First-principles data

## ScF3 in P6/mmm, no. 191
r²SCAN results
theoretical density: 2.37 g/cm³
formation energy ΔE_cp relative to the most competing phases: 9 meV per atom
E_coh: 5.91 eV per atom
observed: ScF3 (Pm-3m): cohesive energy 5.86 eV per atom (heats of formation); ScF3 (rhombohedral): density 2.5 g/cm³

## VMoO5(OH) in Cm
r²SCAN results
net spin moment: 0.00 μ_B/atom

## rock-salt PbTe in Fm-3m, no. 225
derived from perturbation theory for the dielectric response (r2SCAN) results
highest principal index of refraction: 4.85
average transverse effective charge of lead: 5.78 e

## KRh2P2 in I4/mmm, no. 139
phonons alone in PBEsol, at 300 K results
electron MFP at 300 K: 12.6 nm

## La2Ni2I in P-6m2
r2SCAN+rVV10 results
net spin moment: 0.00 μ_B/atom

## Sr2CaCd2 in I4/mmm, no. 139, wavelength: 633, thickness: 10
GGA-PBEsol results
b* component in CIE L*a*b* color space: 5
chroma in the L*a*b* color space: 12
α_sol (flat surface): 34 %
daylight transmittance at a film thickness of 10 nm: 54 %
photon-energy span of the hyperbolic band: 0.00 eV
variation of reflectance R with polarisation at 633 nm: 0 points

## NaPaKr2Cl6 in P312, no. 149
r2SCAN+rVV10 results
net spin moment: 0.00 μ_B/atom

## NbNTeO7 in C2, no. 5
r2SCAN+D4 results
theoretical density: 4.01 g/cm³

## monoclinic Li2SO4
r²SCAN results
electronic contribution to the dielectric constant: 2.19
lowest optical phonon frequency: 75 cm⁻¹
maximum zone-center phonon frequency with LO-TO splitting: 1228 cm⁻¹
reciprocal effective permittivity for polarons (1/ε∞ − 1/ε0): 0.229

## Li2AlSi3 in P-4m2, no. 115
r²SCAN results
α_sol (flat surface): 53 %
plasmonic figure of merit −ε′/ε″ at 250 nm: 0.95
reflectivity at 250 nm: 66 %
daylight transmittance at a film thickness of 10 nm: 31 %

## KAuTe in Pmma, no. 51, temperature: 600, doping: 20
r²SCAN results
electron conductivity effective mass m*_c (n = 10²⁰ cm⁻³, T = 600 K): 0.45 m0
Fermi surface complexity factor at 600 K for an electron concentration of 10²⁰ cm⁻³: 1.6
maximum n-type power factor along the best axis at 600 K (τ = 10 fs): 25.4 μW/(cm K²)
hole m*_cond at p = 10²⁰ cm⁻³ and 600 K: 0.43 m0
p-type Fermi surface complexity factor N_v*K* at 10²⁰ cm⁻³ and 600 K: 5.3
doping-optimized p-type power factor along the most favorable axis at 600 K for a 10 fs scattering time: 83.8 μW/(cm K²)

## CsCuF4 in P4/mmm, no. 123
r2SCAN+rVV10 results
calculated smallest valence-to-conduction band separation at the same k-point: 1.09 eV